Calculated properties

## testibiopalladite (PdSbTe), (100) face
PET-MAD, on structures that it relaxed and DFT didn't results
remark: on (100), O next to Sb, H to Pd
energy barrier for dissociating gaseous H2O on the surface from a machine learning force field (MLFF), with structures optimised by the same model: 1.16 eV
energy barrier for H2O(ads) dissociation from a machine learning force field (MLFF), with structures optimised by the same model: 1.36 eV
ETS for H2O dissociation (relaxed and evaluated with an ML potential): 1.16 eV
machine-learned force field (MLFF) energy of side-by-side H2O dissociation products at MLFF-optimized geometries: 0.51 eV

## orthorhombic Ru2Si3
r²SCANh results
ΔHf: -0.72 eV per atom

## InSb3Se6 in #11
r²SCAN+rVV10 results
ΔHf: -0.38 eV per atom

## Ta5Nb2 in #139, (112) face
DFT (r2SCAN) results
E_vac − EF: 4.34 eV

## InGa2N3 in #36
the study of doping limits (r²SCAN+rVV10, against HSE06's band edges) results
n-type doping limit below the CBM: -1.41 eV
Fermi-level limit for hole doping, measured upward from the top of the valence band: 0.04 eV
lower of the n-type and p-type doping limits: -1.41 eV

## ZnGaGeAs3 in Cm
hybrid DFT (HSE06) results
theoretical electronic band gap: 0.65 eV

## MgBeSi2P4 in #82
r²SCAN+rVV10 results
ΔHf: -0.43 eV per atom

## PbZrO4 in #4
DFT (r2SCAN) results
ρ_calc: 7.87 g/cm3
energy above the lowest-energy combination of other phases: 29 meV per atom
cohesive energy Ec: 5.61 eV per atom